DFT-PBE gives a (11-20) film of CsMgCl3 (about 7 Å thick (on the ordered crystal's own axes), with H for the outermost Cl) a calculated lowest direct bandgap of 4.169 eV.

DFT-PBEsol predicts that TiSi3O8 (Immm, No. 71) has an average electron effective mass of 1.47 mₑ.

DFT-PBEsol predicts that Fe2CoPd (Pmma, No. 51) has a crystallographic density D_x of 9.486 g/cc, an average nearest-neighbor distance of 2.434 Å, a cell parameter a of 5.622 Å, a lattice constant b of 2.742 Å, a lattice parameter c of 12.58 Å and a mean separation ⟨d⟩ between palladium and its 12 closest neighbors of 2.673 Å.

PW91 predicts that RuRh (R-3m, No. 166) has a density of electronic states g(E) within roughly 0.2 eV on either side of the Fermi level of 0.995 states/eV per atom and a ⟨v_F⟩ of 6.253 10⁵ m/s.

DFT-PBE gives a neutral Mo vacancy defect (Vac_{Mo}) in a sheet of WMoSe4 (36-atom supercell, elemental reference states) (remark: doubtful: it includes the strain energy of another functional's geometry) a formation energy of 5.7 eV.

DFT (LDA) gives Ge3Si7 (Cm, No. 8) a calculated largest energy gap near the Fermi level of 0.495 eV and a calculated E_gap (HOMO-LUMO) of 0.495 eV. As measured, Si0.7Ge0.3 (alloy, amorphous) has an optical gap of 1.5 eV (film, hydrogenated (a-SiGe:H), Tauc plot).

DFT-PBE gives C14 ScOs2 a density of electronic states g(E) within roughly 0.4 eV on either side of the Fermi level of 0.924 states/eV per atom.

PBE+D3(BJ) predicts that an ultrathin sheet of Bi4SSe5 (Pm, No. 6) (N = 2 layers) has a cleaving energy of 0.4 J/m2.

PET-OMat-S (machine-learned potential) gives a Se-on-Cl substitution (Se_{Cl}) in cesium chloride (Pm-3m, No. 221) (substituted fraction x = 1/16) a ΔE_sub of 3.1 eV.

DFT-PBE predicts that a neutral Ta-on-Nb antisite in TaNbC (C2/m) (under +1.5% of biaxial strain in the (11-20) plane, 24-atom cell, from the pure elements) has a formation energy of -0.2 eV.

DFT-r2SCAN predicts that Tc2Al (I4/mmm, No. 139) has a density of electronic states g(E) within roughly 0.4 eV on either side of the Fermi level of 0.469 states/eV per atom.

DFT (LDA) predicts that Li4Cd2SiGeO8 (Pm, No. 6) (remark: doubtful) has a directionally averaged hole effective mass (harmonic mean) of 1.874 mₑ.

PET-OMAD-S (machine-learned potential) predicts that Mg3NP (Pnma, No. 62) has a lowest zone-center optical phonon frequency (negative if imaginary) of 53.34 cm⁻¹.

DFT (LDA) predicts that an ultrathin sheet of CuSnO2 (P4mm, No. 99) (N = 2 layers) (remark: doubtful) has a work function Φ of 5.6 eV.

DFT-PBEsol gives Ti4Al2CN (10-10) (P-3m1, No. 164) (slab thickness = 7.8 Å) a work function Φ of 3.9 eV.

PET-OMat-S (machine-learned potential) gives PtNi3Al4 (P4/mmm, No. 123) a heat of formation of -0.7 eV/atom.

DFT-PBE predicts that NaLiO8Cl2 (Amm2, No. 38) has a highest phonon frequency at q = 0 for the cell used in the calculation of 1063 cm⁻¹.

DFT-PBEsol predicts that Li2BiNbO6 (C2/m, No. 12) (remark: doubtful) has a directionally averaged hole effective mass (harmonic mean) of 2.297 mₑ.

DFT (LDA) predicts that a neutral Ta-on-Sn antisite in Ta3Sn (Pm-3n) (32-atom cell, Sn-rich) has a formation energy of -0.1 eV.

DFT-PBE gives a neutral Mg interstitial (Mg_{i}) in MgCd2Zn3O6 (P3m1, No. 156) (36-atom supercell, elemental reference states) a formation energy of -0.7 eV.

r²SCAN+D4 predicts that Cu8O2SeS (F-43m, No. 216) has a volume per atom of 16 Å³/atom.

DFT-PBEsol gives the (11-20) surface of Pb5S3Te2 (R-3m) (4.3 Å film) a conduction band minimum below the vacuum level of 3.3 eV.

PBE+D3(BJ) predicts that the (010) surface of Hg5SeTe4 (Cm) (4.6 Å film) has a conduction band minimum below the vacuum level of 3.3 eV.

DFT-PBEsol predicts that TaW2N3 (10-10) (P-62c, No. 190) (slab thickness = 8.7 Å) has a density of electronic states g(E) within roughly 0.2 eV on either side of the Fermi level of 0.519 states/eV per atom.